First-principles data

r2SCAN+D3(BJ) predicts that Cu2TiTe3 in P21/m has a mean distance from the Ti site to its 10 nearest neighbours of 2.845 Å.
r2SCAN meta-GGA predicts that ordered TiSi1.25Ge0.75 in Cm has a mean distance from the Ti site to its 10 nearest neighbours of 2.705 Å.